MACE-MPA-0 (machine-learned potential) predicts that Ag₂CuIn₂Ni in P3m1 ((0001) in-plane biaxial strain of -4.5%, no out-of-plane cell relaxation) has an energy relative to the unstrained cell of 58.23 meV/atom and a mean in-plane stress, positive in tension of -14.09 GPa.

r2SCAN+D3(BJ) gives BGaNP in Cmm2 a calculated smallest direct gap of 1.536 eV.

HSE06 predicts that Y2Pt2In in P4/mbm (+3% biaxial strain in the (001) plane, other dimensions held) has a calculated band gap of 0.0 eV.

PET-OMat-S (machine-learned potential) predicts that Cu6SnGe in P4/mmm has a lowest optical phonon at the zone centre (negative if imaginary) of 80.22 cm⁻¹.